Calculated properties

[LDA] Cd2Al4Se3S5 in Cm: CdAl₂S₄–CdAl₂Se₄ mixing energy (I41/amd endmembers as reference) = 12.59 meV per atom